Mo2GaC MAX phase [P63/mmc], -0.8% uniaxial strain parallel to [0001] | LDA+SOC | DOS near EF (about ±0.2 eV) 0.587 states/eV per atom
Ru4CoAu4 [I4/mmm], -3.6% (100) biaxial strain, out-of-plane dimension fixed | HSE06 hybrid DFT | DOS near EF (about ±0.2 eV) 0.461 states/eV per atom | degree of spin polarisation around EF 11.64 % | largest on-site spin moment 2.493 Bohr magnetons